crystal, space group, case, functional, remark, result
Li2Ta4O11, R-3c, electrons, HSE06 + SOC, -, thermoelectric power (TEP) at 600 K with doping of 1e+18 per cubic centimetre -708 μV K⁻¹; thermoelectric power (TEP) at 600 K with doping of 1e+19 per cubic centimetre -510 μV K⁻¹; thermoelectric power (TEP) at 600 K with doping of 1e+20 per cubic centimetre -312 μV K⁻¹; thermoelectric power (TEP) at 600 K with doping of 1e+21 per cubic centimetre -114 μV K⁻¹
BiIrSe, "P213, #198", conduction electrons, HSE06 + SOC, -, thermoelectric power (TEP) at 600 K with doping of 1e+18 per cubic centimetre -634 μV K⁻¹; thermoelectric power (TEP) at 600 K with doping of 1e+19 per cubic centimetre -438 μV K⁻¹; thermoelectric power (TEP) at 600 K with doping of 1e+20 per cubic centimetre -253 μV K⁻¹; thermoelectric power (TEP) at 600 K with doping of 1e+21 per cubic centimetre -122 μV K⁻¹
InSbS, C2/m, holes, r2SCAN + SOC, "The undoped crystal's own electrons and holes change the coefficient by 10 μV/K or more up to 10¹⁸ per cm³ at 900 K, and the second set's often at heavier doping and lower temperature too. Those values hang on the gap, and on giving electrons and holes the same relaxation time. r2SCAN usually makes a gap too narrow. HSE06 gives these bands a gap of 1.34 eV", thermoelectric power (TEP) at 600 K with doping of 1e+18 per cubic centimetre 577 μV K⁻¹; thermoelectric power (TEP) at 600 K with doping of 1e+19 per cubic centimetre 379 μV K⁻¹; thermoelectric power (TEP) at 600 K with doping of 1e+20 per cubic centimetre 191 μV K⁻¹; thermoelectric power (TEP) at 600 K with doping of 1e+21 per cubic centimetre 63 μV K⁻¹
CaTi2O5, "Pbam, #55", holes, HSE06 + SOC, -, thermoelectric power (TEP) at 600 K with doping of 1e+18 per cubic centimetre 810 μV K⁻¹; thermoelectric power (TEP) at 600 K with doping of 1e+19 per cubic centimetre 612 μV K⁻¹; thermoelectric power (TEP) at 600 K with doping of 1e+20 per cubic centimetre 414 μV K⁻¹; thermoelectric power (TEP) at 600 K with doping of 1e+21 per cubic centimetre 220 μV K⁻¹
Lu3AlO6, R-3, holes, r2SCAN + SOC, "The holes are so heavy that they may hop rather than move in bands, which the calculation assumes", thermoelectric power (TEP) at 600 K with doping of 1e+18 per cubic centimetre 809 μV K⁻¹; thermoelectric power (TEP) at 600 K with doping of 1e+19 per cubic centimetre 610 μV K⁻¹; thermoelectric power (TEP) at 600 K with doping of 1e+20 per cubic centimetre 412 μV K⁻¹; thermoelectric power (TEP) at 600 K with doping of 1e+21 per cubic centimetre 215 μV K⁻¹
CaGe(BO3)2, "R-3, #148", holes, r2SCAN + SOC, -, thermoelectric power (TEP) at 600 K with doping of 1e+18 per cubic centimetre 869 μV K⁻¹; thermoelectric power (TEP) at 600 K with doping of 1e+19 per cubic centimetre 671 μV K⁻¹; thermoelectric power (TEP) at 600 K with doping of 1e+20 per cubic centimetre 472 μV K⁻¹; thermoelectric power (TEP) at 600 K with doping of 1e+21 per cubic centimetre 276 μV K⁻¹
Mg3MoO6, R3, holes, HSE06 + SOC, -, thermoelectric power (TEP) at 600 K with doping of 1e+18 per cubic centimetre 806 μV K⁻¹; thermoelectric power (TEP) at 600 K with doping of 1e+19 per cubic centimetre 608 μV K⁻¹; thermoelectric power (TEP) at 600 K with doping of 1e+20 per cubic centimetre 411 μV K⁻¹; thermoelectric power (TEP) at 600 K with doping of 1e+21 per cubic centimetre 224 μV K⁻¹
PbZrO4, "I41/a, #88", conduction electrons, r2SCAN + SOC, -, thermoelectric power (TEP) at 600 K with doping of 1e+18 per cubic centimetre -479 μV K⁻¹; thermoelectric power (TEP) at 600 K with doping of 1e+19 per cubic centimetre -284 μV K⁻¹; thermoelectric power (TEP) at 600 K with doping of 1e+20 per cubic centimetre -117 μV K⁻¹
Cs2UO2Br4, "P21/c, #14", conduction electrons, r2SCAN + SOC, "The undoped crystal's own electrons and holes change the coefficient by 10 μV/K or more up to 10¹⁸ per cm³ at 900 K, and the second set's often at heavier doping and lower temperature too. Those values hang on the gap, and on giving electrons and holes the same relaxation time. r2SCAN usually makes a gap too narrow. HSE06 gives these bands a gap of 3.11 eV; The electrons are so heavy that they may hop rather than move in bands, which the calculation assumes", thermoelectric power (TEP) at 600 K with doping of 1e+18 per cubic centimetre -787 μV K⁻¹; thermoelectric power (TEP) at 600 K with doping of 1e+19 per cubic centimetre -588 μV K⁻¹; thermoelectric power (TEP) at 600 K with doping of 1e+20 per cubic centimetre -389 μV K⁻¹; thermoelectric power (TEP) at 600 K with doping of 1e+21 per cubic centimetre -186 μV K⁻¹
Sr6CdSn(BO3)6, R-3, holes, r2SCAN + SOC, "The holes are so heavy that they may hop rather than move in bands, which the calculation assumes", thermoelectric power (TEP) at 600 K with doping of 1e+18 per cubic centimetre 823 μV K⁻¹; thermoelectric power (TEP) at 600 K with doping of 1e+19 per cubic centimetre 625 μV K⁻¹; thermoelectric power (TEP) at 600 K with doping of 1e+20 per cubic centimetre 426 μV K⁻¹; thermoelectric power (TEP) at 600 K with doping of 1e+21 per cubic centimetre 226 μV K⁻¹
Ba4AsPO, "Cmcm, #63", conduction electrons, HSE06 + SOC, -, thermoelectric power (TEP) at 600 K with doping of 1e+18 per cubic centimetre -443 μV K⁻¹; thermoelectric power (TEP) at 600 K with doping of 1e+19 per cubic centimetre -250 μV K⁻¹; thermoelectric power (TEP) at 600 K with doping of 1e+20 per cubic centimetre -94 μV K⁻¹
LuAlO3, "I4/mcm, #140", conduction electrons, r2SCAN + SOC, -, thermoelectric power (TEP) at 600 K with doping of 1e+18 per cubic centimetre -541 μV K⁻¹; thermoelectric power (TEP) at 600 K with doping of 1e+19 per cubic centimetre -344 μV K⁻¹; thermoelectric power (TEP) at 600 K with doping of 1e+20 per cubic centimetre -160 μV K⁻¹; thermoelectric power (TEP) at 600 K with doping of 1e+21 per cubic centimetre -44 μV K⁻¹
Ba3SnO4, "Pmn21, #31", holes, HSE06 + SOC, -, thermoelectric power (TEP) at 600 K with doping of 1e+18 per cubic centimetre 624 μV K⁻¹; thermoelectric power (TEP) at 600 K with doping of 1e+19 per cubic centimetre 427 μV K⁻¹; thermoelectric power (TEP) at 600 K with doping of 1e+20 per cubic centimetre 236 μV K⁻¹; thermoelectric power (TEP) at 600 K with doping of 1e+21 per cubic centimetre 87 μV K⁻¹
KLaS2, "R-3m, #166", conduction electrons, r2SCAN + SOC, -, thermoelectric power (TEP) at 600 K with doping of 1e+18 per cubic centimetre -648 μV K⁻¹; thermoelectric power (TEP) at 600 K with doping of 1e+19 per cubic centimetre -451 μV K⁻¹; thermoelectric power (TEP) at 600 K with doping of 1e+20 per cubic centimetre -257 μV K⁻¹; thermoelectric power (TEP) at 600 K with doping of 1e+21 per cubic centimetre -95 μV K⁻¹
C12H12CdN12, P-1, electrons, r2SCAN + SOC, -, thermoelectric power (TEP) at 600 K with doping of 1e+18 per cubic centimetre -730 μV K⁻¹; thermoelectric power (TEP) at 600 K with doping of 1e+19 per cubic centimetre -532 μV K⁻¹; thermoelectric power (TEP) at 600 K with doping of 1e+20 per cubic centimetre -333 μV K⁻¹; thermoelectric power (TEP) at 600 K with doping of 1e+21 per cubic centimetre -137 μV K⁻¹
MgSO4, "Pnma, #62", holes, HSE06 + SOC, -, thermoelectric power (TEP) at 600 K with doping of 1e+18 per cubic centimetre 764 μV K⁻¹; thermoelectric power (TEP) at 600 K with doping of 1e+19 per cubic centimetre 566 μV K⁻¹; thermoelectric power (TEP) at 600 K with doping of 1e+20 per cubic centimetre 368 μV K⁻¹; thermoelectric power (TEP) at 600 K with doping of 1e+21 per cubic centimetre 174 μV K⁻¹